Formula, Space group, observed, Theory, Remark, Result
Hf2O10P2, Cmce, -, HSE06 hybrid DFT, -, theoretical smallest valence-to-conduction band separation at the same k-point 6.00 eV; theoretical band gap with SOC 5.91 eV
Al2STe2, Cc, -, HSE06 hybrid DFT, -, theoretical smallest valence-to-conduction band separation at the same k-point 3.30 eV; theoretical band gap with SOC 3.03 eV
LaBe3H9, C2221, -, r2SCAN meta-GGA, -, theoretical smallest valence-to-conduction band separation at the same k-point 3.60 eV
Na2B4N5H, Pnma, -, HSE06 hybrid DFT, -, theoretical smallest valence-to-conduction band separation at the same k-point 4.03 eV
tetragonal tin monoxide, -, "smallest direct gap = 2.27 eV, band gap = 0.7 eV (indirect, approximate)", HSE06 hybrid DFT, -, theoretical smallest valence-to-conduction band separation at the same k-point 2.58 eV; theoretical band gap with SOC 0.27 eV
Al4CrGa2O24SiV4, P1, -, HSE06 hybrid DFT, -, theoretical smallest valence-to-conduction band separation at the same k-point 2.63 eV
Dy2O4, P-3m1, -, HSE06 hybrid DFT, 4f levels left out, theoretical smallest valence-to-conduction band separation at the same k-point 4.99 eV; theoretical band gap with SOC 4.72 eV
h-BN-type ZnO, P63/mmc, "ZnO (P63mc): band gap = 3.37 eV (300 K); ZnO (zincite, P63mc): density = 5.7 g/cm³", HSEsol, -, theoretical smallest valence-to-conduction band separation at the same k-point 2.77 eV; theoretical density 6.11 g/cc; signed distance to the hull of all other phases (positive above) 60 meV per atom
Li3MgN4ScZr, Cm, -, HSE06 hybrid DFT, -, theoretical smallest valence-to-conduction band separation at the same k-point 2.94 eV; theoretical band gap with SOC 2.82 eV
double perovskite La2LiO6Sb, -, -, HSE06 hybrid DFT, -, theoretical smallest valence-to-conduction band separation at the same k-point 6.29 eV; theoretical band gap with SOC 6.00 eV
Sn3GeO8, P2/m, -, HSE06 hybrid DFT, -, theoretical smallest valence-to-conduction band separation at the same k-point 2.87 eV; theoretical band gap with SOC 2.87 eV
Li2MgP2Zn, I-42d, -, r2SCAN+rVV10, -, theoretical smallest valence-to-conduction band separation at the same k-point 1.65 eV